Computed values

| Crystal | Symmetry | Case | Method | Remark | Result |
|---|---|---|---|---|---|
| Na2ScSbTe4 | P2/m | - | HSE06+SOC | - | computed largest spacing between adjacent energy levels near the Fermi level 1.347 eV; computed E_gap (HOMO-LUMO) 1.347 eV |
| trigonal BaSr2Fe2SnO9 | P-3m1, #164 | - | rSCAN | doubtful: it includes the strain energy of another functional's geometry | mixing enthalpy with respect to P-3m1 Sr3Fe2SnO9 and P-3m1 Ba3Fe2SnO9 6.324 meV atom⁻¹ |
| cubic ZrTaCo4 | F-43m, #216 | Ti incorporated on the Zr sublattice (TiZr), 1/4 substitution | r2SCAN | - | unit-cell parameter a 6.812 Å; mean dopant–neighbour distance over the 16 closest atoms 2.814 Å; volumetric strain based on volume per atom -1.429 % |
| rhombohedral Ba2Au6ZnGa | R-3m, #166 | (11-20) facet, d_slab = 10.3 Å | PBEsol | - | surface energy γ 0.68 J/m^2 |